Within r2SCAN, the (100) surface plane of orthorhombic In4TlI5 (#71) (4.8 Å thick film) is found to have an ionization energy of 5.49 eV.
Within r2SCAN, a two-dimensional structure of orthorhombic MoWTe4 (#35) (1-layer-thick film) is found to have an ionization energy of 4.94 eV.